| Crystal | Space group | System | Theory | Result | measured |
|---|---|---|---|---|---|
| Sc7Sb2Te2 | Imm2 | - | r2SCAN+rVV10 | shear modulus μ 36 GPa; modulus of elasticity in tension 94 GPa | - |
| Ba4ZnSi3 | Pmm2 | - | r2SCAN | formation energy from the elements -0.43 eV atom⁻¹ | - |
| Cu2CdGeTe4 | I-42m | (110) surface | r2SCAN | adsorption energy of intact H2 (r²SCAN) -0.19 eV | - |
| Ti8CN7 | Fm-3m | (100) surface | r2SCAN | adsorption energy of intact NH3 (r²SCAN) -0.70 eV | - |
| CaPb2O3 | Pnma | - | r2SCAN | calculated energy gap 2.00 eV | - |
| rock-salt lead selenide | Fm-3m | - | HSE06 | calculated energy gap 0.75 eV | band gap 0.27 eV (halite) |
| Li2TaNbO6 | R3 | interstitial Mg | the study of a defect in HSE06 (with r2SCAN's lattice and size correction) | HSE06 depth of the defect's deepest level from the nearer band edge 0.74 eV | - |
| VAu4 | I4/m | - | r2SCAN | shear modulus μ 40 GPa; modulus of elasticity in tension 109 GPa | - |